DFT results

Task: estimate the ωB97M(2)//PBE0-D3(BJ) result for the gas-phase reaction In(OEt) → InH + MeCHO (remark: not checked against measurements).
Answer: enthalpy of reaction at 298 K 165.3 kJ/mol